| compound | symmetry | system | method | −ΔE_rxn for H2O uptake [eV per molecule] | H2O uptake by weight in the first reaction step [%] |
|---|---|---|---|---|---|
| Cu15O12(AsO4)2 | P-1 | species: H2O | r2SCAN | 0.68 | 0.60 |